Simulation summary

amorphous InGaZnO4 with a low mass density of 5.24 g cm⁻³, In atom (bonded to 5 O at 2.08 to 2.31 Å), defect-free, melt-quenched sample 6 | LAK on r2SCAN geometries (remark: such values missed their lab check, which had only other elements; a learned potential made the glass) | C_Q(¹¹⁵In): 343 MHz